DFT results

When [Zn(H2O)6]²⁺ + C2H6O7P2²⁻ = [Zn(C2H6O7P2)(H2O)4] + 2 H2O (aqueous) (ligand, in any protonation state: 1-hydroxyethane-1,1-diphosphonate) is calculated with r2SCAN-D4/SMD//B3LYP-D4 with no outer waters (remark: the same calculation in ωB97M-V/SMD missed its lab check; the method's mean absolute error on like measurements is 8.8 log units), the log stability constant (log₁₀ K) at 25 °C is 12.4.
We ran HSE06 on r2SCAN geometries on an O atom (bonded to 2 Ga and 1 Zn; 2.59 Å from the defect) at an O vacancy holding one H (charge +1; as H on metal; the missing O was bonded to 1 In and 3 Ga; nearest metals Ga at 1.6 Å, Ga at 2.3 Å, In at 2.4 Å, Ga at 2.5 Å and Ga at 3.1 Å) in amorphous oxide with a metal composition of In:Ga:Zn = 1:3:2 (remark: such values missed their lab check; a learned potential made the glass; the sign means little, as η is near 1) and found that its C_Q (e²qQ/h) of ¹⁷O is -5.78 MHz.
When the reaction HfCp(NMe2)3 → C11H22HfN3* + H* (by C-H scission; HfCp(NMe2)3 = (cyclopentadienyl)tris(dimethylamido)hafnium) at a full inhibitor layer of pivalic acid (bound by tBuCOOH → C5H9O2* + ½ H2; 3.8 per nm²) on clean ruthenium (0001) surface (1.57 nm² of surface per supercell) is calculated with r2SCAN+rVV10, the q_Bader of the reacting Ru atom at the transition state is 0.02 e, the q_Bader of the reacting C atom at the transition state is 0.62 e and the q_Bader of the reacting H atom at the transition state is -0.19 e.
We ran transition-state theory on rev-vdW-DF2//r2SCAN+rVV10 on the reaction O-HfBr3* + H2S → O-HfBr2(SH)* + HBr (co-reactant's ligand exchange; following O-H* + HfBr4 → O-HfBr3* + HBr; the grafted Hf is bonded to one O and one OH of the surface) on alpha-cristobalite SiO2 (101) surface, single silanol coverage 4.9 /nm² (slab model with a 1.63 nm² lateral cell) (remark: r2SCAN+rVV10 missed its lab check on barriers; the products lie above the transition state) and found that its base-10 logarithm of the per-site rate (s⁻¹, per free site) of barrier crossing from the gas at 1 Torr and 100 °C is -4.3, its base-10 logarithm of the per-site rate (s⁻¹, per free site) of barrier crossing from the gas at 1 Torr and 200 °C is -3.1, its base-10 logarithm of the per-site rate (s⁻¹, per free site) of barrier crossing from the gas at 1 Torr and 300 °C is -2.3, its base-10 logarithm of the per-site rate (s⁻¹, per free site) of barrier crossing from the gas at 1 Torr and 400 °C is -1.7, its log10(k/s⁻¹) from the adsorbed state at 100 °C is 1.1 and its log10(k/s⁻¹) from the adsorbed state at 200 °C is 3.3.
When I-atom loss on electron ionization of gaseous RhI(CO)2 (products: Rh(CO)2⁺ + I + 2 e⁻) is calculated with ωB97M-V//ωB97X-D3(BJ) (remark: not checked against measurements; a ground state's spin is unsure), the thermochemical reaction threshold ΔE(0 K) is 10.19 eV.
We ran DD-RSH-CAM on the Ge_C defect in orthorhombic Si2CN4 (#41) (remark: this charge state isn't settled) and found that its d_NN(Ge–N) at q = -1 is 1.70 Å, its off-center distance of the Ge dopant, charge state -1 is 0.61 Å, its d_NN(Ge–N) at q = -2 is 1.77 Å, its off-center distance of the Ge dopant, charge state -2 is 1.32 Å, its d_NN(Ge–N) at q = -4 is 1.77 Å and its off-center distance of the Ge dopant, charge state -4 is 1.36 Å.
When tetragonal RhHg2 (#123) (crystal structure from r2SCAN) is calculated with r2SCAN with spin–orbit coupling + Boltzmann transport with a constant mean free path (remark: the same calculation in r2SCAN missed its lab check; a component's sign depends on the scattering that is assumed), the ordinary R_H at 295 K (H ∥ a, low-field limit, negative if electron-like) is -2.20 ×10⁻¹⁰ m³/C, the initial slope dρ_H/dB of the ordinary Hall resistivity at 295 K for B ∥ c (negative if electron-like) is -0.235 ×10⁻¹⁰ m³/C and the direction-averaged ordinary low-field Hall coefficient R_H at 295 K (negative for electrons) is -1.54 ×10⁻¹⁰ m³/C.
When gaseous Rh(CO)(NO)⁺ (doublet, cation of: carbonyl(nitrosyl)rhodium) is calculated with B2GP-PLYP-D3(BJ)//ωB97X-D3(BJ) (remark: spin-contaminated), the electronic spin-state splitting E_quartet − E_doublet is 0.34 eV.
We ran r2SCAN on HSE06 geometries on the Cu_Ti defect in anatase (TiO2) (charge state -2, total spin 1/2, approximate point group C2v) and found that its net unpaired spin on all copper atoms combined is 0.70 electrons, its net unpaired spin on all oxygen atoms combined is 0.26 electrons and its net unpaired spin on all titanium atoms combined is 0.04 electrons.
When a C atom (in C2H5; bonded to 3 H and C; one of 2 alike) of reacted AlEt3 (split into C2H5Al (on Co and Si) and 2 × C2H5 (on Si)) on (111)-oriented CoSi2 with a bare surface ending in the atomic planes Si, Co, Si (surface concentration Γ = 0.91 nm⁻²) is calculated with RPBE ΔSCF on r2SCAN+rVV10 geometries (remark: its lab check passed, but had no case like this; other products may be lower), the C 1s core-level binding energy (CLBE, Fermi-level reference, aligned to one measured peak) is 284.22 eV.
We ran r2SCAN with HSE06 band edges on the Sr_Ge defect in tetragonal GeSi3 (#115) (alloy with ordered site occupancies) (remark: a charge may not be stable; this method missed its lab check) and found that its transition level ε(-/2-) measured from the VBM is 0.90 eV and its transition level ε(-/2-) measured down from the CBM is 0.03 eV.
When an In atom (bonded to 5 O; 3.08 Å from the defect) at an O vacancy (charge 0; the missing O was bonded to 3 In; nearest metals In at 1.9 Å, In at 2.5 Å, In at 2.5 Å, In at 3.1 Å and In at 3.3 Å) in amorphous indium-zinc oxide (5:1 In:Zn) is calculated with DFT (r2SCAN) (remark: not checked against measurements; a learned potential made the glass; it may ionize in a larger cell; with the core hole its sign may differ), the In 1s BE shift (initial state only) vs. mean In BE of the defect-free film is 0.09 eV and the In 1s binding energy shift without final-state effects, relative to the same atom in the absence of the defect is 0.06 eV.